DFT results

Formula & Symmetry & System & Theory & Remark & Result & expt. \\
\hline
T2-Al2C2Mg & - & neutral antisite carbon on the aluminum sublattice, 30-atom cell, from the pure elements & GGA-PBEsol & - & formation energy 4.10 eV & - \\
CMn2Na2S & P4mm, No. 99 & neutral native manganese interstitial, 24-atom cell & GGA-PBE & doubtful & DOS within ~0.4 eV of EF 0.516 states/eV per atom; spin polarization near the Fermi level -21.00 %; total spin magnetic moment of the cell 7.911 Bohr magnetons; max. atomic spin moment ms 2.443 Bohr magnetons & - \\
MgO(110) surface & Fm-3m, No. 225 & 17.9 Å film & SevenNet-l3i5 (machine-learned potential) & - & surface energy per unit area 2.03 J m-2 & MgO (Fm-3m): mean surface energy = 1 J/m² (298 K, in vacuum or inert gas) \\
HgMgSeTe(11-20) surface & R3m, No. 160 & 11.1 Å film & GGA-PBE & - & CBM depth below vacuum 4.09 eV & - \\
Pd2LiBi & P4/mmm & - & PET-OMat-S (machine-learned potential) & - & elastic stiffness c44 24.60 GPa; νH 0.409 & - \\
hcp Cu & P63/mmc & (10-11) surface, 5.9 Å film & GGA-PBEsol & - & surface energy per unit area 2.09 J m-2 & Cu (Fm-3m): mean surface energy = 1.67 J/m² (near melting point) \\
Cl3I3Sb2 & P31m, No. 157 & two-dimensional crystal, 1 layer & PBE0@PBE & - & calculated band gap 3.84 eV & - \\
alpha-quartz SiO2 & P3121 & (0001) surface, 5.5 Å film & HSE06@PBE & - & CBM depth below vacuum 4.21 eV & SiO2 (amorphous): electron affinity = 0.9 eV (298 K) \\
MgO2Zn & - & (11-20)-oriented film, about 8 Å thick ({110} on the underlying cubic axes), with Cu for the outermost Zn & PBE+D3(BJ) & - & net spin moment 0.10 μB per atom & - \\
Al2Ga9InN12 & Cm, No. 8 & - & SevenNet-0 (machine-learned potential) & - & atomic volume 11.8 Å³ per atom & - \\
BiNi3Sn3 & Cm, No. 8 & - & MACE-MPA-0 (machine-learned potential) & - & minimum optical phonon frequency ω_min at the Γ point (imaginary modes negative) 77.88 cm-1 & - \\
GeSb4Se8Sn & - & two-dimensional crystal & GGA-PBE & - & VBM depth below vacuum 5.10 eV & - \\